Crystal; experimental value; Functional; Remark; Maximum atom-resolved spin moment [μ_B]
calcite-type manganese(II) carbonate; ordered moment = 5 μB (calcite, for Mn); r²SCAN; not the ground state; 4.576